{"compound": "a-InGaZnO4 (cooling rate 270 K/ps)", "system": "In atom (bonded to 5 O; 3.85 Å from the defect) at interstitial H (charge -1; as H on metal; nearest metals Ga at 1.6 Å, Zn at 2.3 Å, Zn at 2.5 Å, In at 3.1 Å and Ga at 3.1 Å)", "method": "HSE06 on r²SCAN geometries", "remark": "such values missed their lab check, which had only other elements; a learned potential made the glass; usually not the lowest form at this charge", "quadrupole coupling C_Q of ¹¹⁵In [MHz]": -296}